First-principles data

cubic diamond (C), substitutional zinc impurity (ZnC), charge state +1, 3 unpaired electrons by r2SCAN + T-matrix (remark: not checked against measurements; leaves out scattering by the defect's spin or reorientation) -> ν_res for phonon scattering 7.0 THz
reaction 2 NH2* → NH3* + NH* on Hf/N-terminated HfN(100) by rev-vdW-DF2 (remark: this method missed its lab check; the program warned about an electronic state; the top lies below the separated reactants or products) -> Ea relative to separately adsorbed reactants 0.75 eV
bare monoclinic HfO2(-111) slab, one impact of a neutral 25 eV H atom, incident along the normal, aimed at a point 0.1 Å from the highest Hf atom, on a line that passes 1.69 Å from O at the top and 0.10 Å from Hf 0.9 Å below the top, slab at 0 K by RPBE molecular dynamics (remark: not checked against measurements; one trajectory, not a mean) -> maximum H penetration depth (measured from the highest target atom, negative above it) 0.09 angstrom, greatest recoil energy of any of the slab's atoms 0.54 eV
F-modified Si(100) (8.5 F atoms/nm² added to the clean p(2×2) buckled-dimer surface), recoil ejection of SiF2 from the surface, recoil group: whole SiF2, direction: outward normal, Si-Si bonds to surface: 2, depth of group's Si below highest atom: 1.49 Å, cell: 1.18 nm², temperature: 0 K by r2SCAN molecular dynamics (remark: this method missed its lab check on differences between elements' cohesive energies; may be off, as the trajectory didn't conserve energy well; the threshold for a recoil of one of its atoms alone could be quite different) -> threshold recoil energy 4.99 eV, threshold recoil energy normalized to the frozen-atom removal energy 1.45
amorphous InGaZnO4, O atom (neighbours Ga at 1.83 Å (which has 4 O), Zn at 1.89 Å (4 O), Zn at 2.20 Å (4 O), In at 2.30 Å (6 O); 2.82 Å from the defect) at an O vacancy holding two H (charge +1; as two H on metals; the missing O was bonded to 1 Ga and 2 Zn; nearest metals Zn at 1.7 Å, Zn at 2.6 Å, Ga at 3.5 Å, Zn at 3.5 Å and Zn at 3.5 Å) by HSE06 on r2SCAN geometries (remark: a learned potential made the glass; this form is never the stable one in HSE06) -> ¹⁷O isotropic hfcc -19.9 MHz, smallest-magnitude principal component of the oxygen-17 hyperfine interaction -13.4 MHz, intermediate-magnitude ¹⁷O A-tensor principal component -13.5 MHz, ¹⁷O HFC tensor principal value of greatest magnitude -32.7 MHz
Si0.5Ge0.5(100)(2×1) at 1 ML H coverage (one H on each dimer atom), reaction Ge-H* + aniline → Ge-NHPh* + H2, supercell area of 1.22 nm² by rev-vdW-DF2//r2SCAN+rVV10 (remark: not checked against measurements; one random arrangement of the alloy) -> energy of the separated products relative to the separated reactants -0.08 eV
I-transfer step from adsorbed Al(CH3)I2 to the Mo(110) surface, Al(CH3)I2* → Al(CH3)I* + I* by r2SCAN+rVV10//rev-vdW-DF2 (remark: this method puts whole depositions too far uphill; a bond is so stretched that an adsorbate may be little more than its pieces; a pose with a barely broken bond is lower; an adsorbate has partly split) -> ΔrE for separately adsorbed species -0.17 eV
dissociative (e,2e) reaction of gas-phase GeH(GeH3) leading to neutral Ge(GeH3) and the H⁺ ion by ωB97M-V//ωB97X-D3(BJ) (remark: not checked against measurements) -> 0 K thermochemical threshold energy 16.33 eV
the aqueous cleavage of the Si-H bond of Si(SiH3)(CH3)(OH)-H (a cluster model of silicon with carbon) by HF2⁻, 3 further explicit waters, etchant at 1 mol/L, associative path by r2SCAN-D4/SMD//B3LYP-D4 (remark: this method missed its lab check) -> ΔGRC relative to isolated reactants (T = 25 °C) 15.2 kJ/mol, Gibbs energy change at 25 °C on going from the separated reactants to transition state 1 (Si-F formation accompanied by 2 H transfers) 56.9 kJ/mol, relative Gibbs energy of the intermediate adduct (25 °C, separated reactants taken as zero) 42.4 kJ/mol, free energy of the second transition state (Si–H bond breaking and hydrogen transfer) with respect to the isolated reactants at 25 °C 48.3 kJ/mol, G(product complex) − G(separated reactants) at 25 °C -78.9 kJ/mol
clean Ir(111) surface, surface Ir atom (bonded to 9 Ir, and to Br of the adsorbate; 0.1 Å above the adsorbate-free surface's top heavy atom) beside intact adsorbed HBr, coverage 0.98 × 10¹⁴ cm⁻² by RPBE ΔSCF on r2SCAN+rVV10 geometries (remark: at best metastable, as a reacted form is lower) -> Ir 4f7/2 core-level binding energy relative to EF (calibrated against one experimental peak) 60.52 eV, binding energy offset of the iridium 4f7/2 photoemission peak from the substrate's own peak -0.29 eV
HfNiGe in Pnma, r2SCAN structure, axes b < a < c by LAK -> ⟨vF⟩ 3.20 ×10⁵ m/s
wurtzite Ga0.75Sc0.25N with 4.17% Y on the cation sublattice, unstressed, disorder represented by a single Ga34Sc12Y2N48 quasirandom cell by r2SCAN+rVV10 (remark: not checked against measurements) -> cell parameter a 3.296 angstrom, lattice constant c 5.201 angstrom
aqueous-phase scission of the silicon–oxygen bond in Si(OH)2F-OSi(OH)3 (a molecular model for SiO2) by the OH⁻ ion, 1 further explicit water, etchant at 1 mol/L, associative path by ωB97M-V/SMD//B3LYP-D4 (remark: this method missed its lab check; with so few waters the separated reactants lie too high, so the etchant seems too reactive) -> gas-phase electronic energy term in the Gibbs free energy barrier ΔG‡ at 25 °C 56.3 kJ/mol, implicit-solvent correction to the activation free energy at 25 °C -12.8 kJ/mol, vibrational zero-point term in the activation Gibbs energy at T = 25 °C -2.9 kJ/mol, thermal correction to ΔH‡ at 25 °C (ZPE not included) 0.0 kJ/mol, activation entropy term −TΔS‡ at 25 °C -1.2 kJ/mol
bare C54-TiSi2(001), Mg atom (bonded to 7 C, and to 2 Si and Ti of the surface) of intact adsorbed MgCp2, coverage 0.64 per nm² by r2SCAN+rVV10 (remark: the thin slab distorts; the surface is metastable, as it has a lower form; partly dissociated, with a bond stretched by over 18%) -> smallest bond length d(Mg–C) 2.37 angstrom, longest Mg–C bond length 2.54 angstrom, d_min(Mg_ads–Si_surf) 2.87 angstrom, largest Mg(adsorbate)–Si(surface) bond distance 2.90 angstrom, adsorbate–surface Mg–Ti bond length 3.24 angstrom, Δz above the uppermost heavy atom of the adsorbate-free surface 2.6 angstrom
gas-phase electron-impact dissociative ionization e + Pd(CO)3 → Pd(CO)2⁺ + CO + 2e by B2GP-PLYP-D3(BJ)//ωB97X-D3(BJ) (remark: not checked against measurements) -> 0 K thermochemical threshold energy 9.42 eV
cubic Laves phase Al2La in Fd-3m by DFT-PBEsol (remark: not checked against measurements) -> ρ₀λ figure of merit in the constant-mean-free-path approximation 15.6 ×10⁻¹⁶ Ω m²
decomposition of adsorbed CCHCCHCC to adsorbed CCHCC and adsorbed CHC on the Ru(10-15) surface by optB88-vdW//rev-vdW-DF2 (remark: not checked against measurements) -> ΔrE for separately adsorbed species -0.52 eV
wurtzite AlN with 27.1% Sc on the cation sublattice, (0001) film, -1% biaxial strain, one Al35Sc13N48 SQS by r2SCAN+rVV10 (remark: this method missed its lab check) -> ordinary component of the high-frequency dielectric tensor, E ⊥ c 4.82, out-of-plane optical dielectric constant (parallel to c) 5.03
α-quartz O2Si in P3221, tin atom occupying a silicon lattice site (SnSi), μ_tot(q = 0) = 0 μB, μ_tot(q = -1) = 1 μB by DFT-r2SCAN (remark: the same atoms are lower as another defect; one vibration describes it poorly; such values missed their lab check) -> Huang–Rhys S of the final charge state 0 after a vertical transition at the geometry of charge state -1 83, effective vibrational quantum ħΩ at charge 0 along the generalized coordinate Q between charge states 0 and -1 21 meV, Huang–Rhys S of the final charge state -1 after a vertical transition at the geometry of charge state 0 46, effective vibrational quantum ħΩ at charge -1 along the generalized coordinate Q between charge states 0 and -1 26 meV, luminescence band width at 0 K for capture of a hole by the defect with charge -1 0.62 eV
C-type O3Y2, silicon atom occupying an yttrium lattice site (SiY), charge -1, C1 symmetry, local vibrational mode: the 2nd highest of 3, mainly a stretch of O-Si by DFT-r2SCAN (remark: its lab check passed, but had no case like this) -> Δω_harm (²⁸Si→³⁰Si at defect Si) -9.4 cm⁻¹, harmonic wavenumber shift Δν for ¹⁸O-for-¹⁶O substitution at one oxygen atom 1.70 Å from the defect's silicon -21.0 cm⁻¹
P atom occupying one Al site at a Σ11 (113)/[1-10] symmetric tilt grain boundary in Cu3Au-type Al3Sc, substituting for Al in the grain-boundary plane, one solute per 1.11 nm² of GB area by DFT-r2SCAN (remark: not checked against measurements) -> E_seg relative to a substitutional site in bulk Al3Sc (negative if bound) -0.27 eV
bulk InF3 in R-3c, etch reaction InF3(s) + 2 Hacac(g) → InF(acac)2(g) + 2 HF(g) by RPBE//r2SCAN+rVV10 (remark: only r2SCAN+rVV10 has a lab check's verdict) -> overall reaction energy per atom removed 1.26 eV
a-Ga-Zn-O (cation ratio Ga:Zn = 1:2), Zn atom (bonded to 3 O; 2.13 Å from the defect) at an O vacancy (charge +2; the missing O was bonded to 1 Ga and 2 Zn; nearest metals Zn at 2.1 Å, Ga at 2.5 Å, Zn at 2.5 Å, Ga at 2.6 Å and Ga at 3.7 Å) by DFT-r2SCAN (remark: such values missed their lab check; a learned potential made the glass) -> C_Q (e²qQ/h) of ⁶⁷Zn 54.4 MHz, asymmetry parameter η of the electric field gradient tensor 0.60
B3-type GaN with cation-site occupancies of 33.3% Mg and 16.7% Nb, unstressed, disorder represented by a single Ga24Mg16Nb8N48 quasirandom cell by DFT-r2SCAN (remark: the same calculation in HSE06 missed its lab check) -> calculated bandgap energy (counting any defect levels) 0.95 eV